Calculated properties

formula  space group  system  theory  ionization energy [eV]
AlGa2B2P5  Cm, No. 8  (010) slab, 5.3 Å film  LDA  5.56
Hg2CdS3  Imm2, No. 44  (100) slab, 4.1 Å film  PBEsol  5.64
Ag2RbCl3  Immm, No. 71  (100) slab, 8.5 Å film  SCAN+rVV10  5.57
ordered Mg0.5Hg0.5S  Pna21, No. 33  (100) slab, 10.6 Å film  PBEsol  6.08